According to r2SCAN+rVV10, the reaction N-H* + AlEt3 → N-AlEt2* + C2H6 (first ligand exchange) on β-Si3N4(0001) with 6.0 NH2 and 6.0 NH per nm² (1.50 nm² cell) has an Al-N bond length of the newly formed bond in the product of 1.78 Å.
According to r2SCAN+rVV10, the reaction Al(CH3)3(g) + NH2* → NH(Al(CH3)2)* + CH4(g) (exchange with a surface group; the two bonds swap partners) at a surface Ga atom on otherwise clean GaN(10-10) surface (with an H-terminated N neighbour, 1.32 nm² supercell) has an Al-N bond length of the newly formed bond in the product of 1.83 Å.